DFT results

compound; space group; functional; heat of formation [eV/atom]
YV6Ge6; P6/mmm; r²SCAN; -0.5
thallium copper mercury iodide Tl2CuHgI6; C2/m; r²SCAN+rVV10; -0.4
CdO6P2; C2/c; r²SCAN; -2.2
PbAt4O12; P-1; r²SCAN; -0.4